ordered In1.5Ga0.5NAs (Cm) was studied in HSE12s, where its volume per atom equals 19.6 Å³ per atom.
F (I4/m) (at 1 GPa) was studied in HSE06+D3(BJ), where its volume per atom equals 15.9 Å³ per atom.
Within DFT (PBEsol), Ca2AuAs (Fm-3m) is found to have a volume per atom of 22.8 Å³ per atom.
ordered SrZn2Al0.5Ga0.5Ge (Amm2) was studied in PBEsol+D3(BJ), where its volume per atom equals 18.9 Å³ per atom.